DFT results

PBEsol, harmonic run on Bi₂Pd₃Cs (P3̄m1, No. 164) finished: lowest optical phonon at Γ (negative if imaginary) by PBEsol = 47 cm⁻¹, highest phonon at Γ without the LO shift by PBEsol = 182 cm⁻¹, lowest phonon among the waves that double the cell (negative if imaginary) by PBEsol = -18 cm⁻¹, most imaginary phonon (negative, or 0 if there is none) by PBEsol = -18 cm⁻¹, top of the phonon spectrum by PBEsol = 182 cm⁻¹
PBE run on CsRh2Se2 (I4/mmm), (101) surface finished: work function = 3.6 eV